Q: What does r2SCAN give for ScTiN<sub>2</sub> (space group P4/mmm)?
A: The D<sub>calc</sub> is 4.85 g cm⁻³, the signed distance to the hull of all other phases (positive above) is 37 meV/atom, the cohesion energy is 6.60 eV/atom and the Fermi-level density of states is 0.28 per eV per atom.

Q: What does HSEsol give for YTa<sub>2</sub>O<sub>5</sub>N (space group Pc)?
A: The theoretical smallest direct band-gap energy E<sub>g</sub>,dir is 4.30 eV, the D<sub>calc</sub> is 8.41 g cm⁻³ and the signed distance to the hull of all other phases (positive above) is 56 meV/atom.

Q: What does r2SCAN give for PdAgAu2 (space group P4/mmm)?
A: The formation energy is -0.12 eV/atom.

Task: estimate the r2SCAN result for LiRhPdSb (space group P4/nmm).
Answer: formation energy -0.60 eV/atom

Task: estimate the r2SCAN+rVV10 result for Tl<sub>4</sub>BaSe<sub>7</sub> (space group Pmn2<sub>1</sub>).
Answer: rigidity modulus 6 GPa and Young's modulus E 16 GPa

Task: estimate the r2SCAN+rVV10 result for Ba2Sr4Au3Bi3 (space group I4/mmm).
Answer: formation energy -0.99 eV/atom

Task: estimate the r2SCAN result for La<sub>2</sub>SnS<sub>5</sub> (space group Pbam).
Answer: D<sub>calc</sub> 5.07 g cm⁻³, signed distance to the hull of all other phases (positive above) -12 meV/atom and cohesion energy 5.02 eV/atom

Q: What does r2SCAN give for Cs<sub>12</sub>BaSn<sub>5</sub>I<sub>12</sub> (space group P3m1)?
A: The K<sub>0</sub> is 12 GPa.

Q: What does r2SCAN give for Mg<sub>3</sub>Al<sub>4</sub>N<sub>6</sub> (space group P-3m1)?
A: The rigidity modulus is 95 GPa and the Young's modulus E is 237 GPa.

Task: estimate the HSE06 result for BeSe (space group P6<sub>3</sub>mc).
Answer: theoretical E<sub>g</sub> 3.89 eV
Measurements on BeSe (F-43m) find a band gap of 4.2 eV.

Q: What does r2SCAN give for Ti2CoCu (space group Fm-3m)?
A: The magnetic moment is 0.01 Bohr magnetons per atom.

Q: What does r2SCAN give for Nb<sub>3</sub>W (space group Cmme)?
A: The formation energy is -0.01 eV/atom.